Computed values

Calculations on the Fe-Co-Ni-Pt compound Fe$_{4}$CoNiPt$_{2}$ [Pmmm] (SL with (m, n) = (1, 1)) with SevenNet-l3i5 (machine-learned potential) yield a modulus of rigidity (Hill average) of 68.48 GPa and a VRH Young's modulus of 182.9 GPa.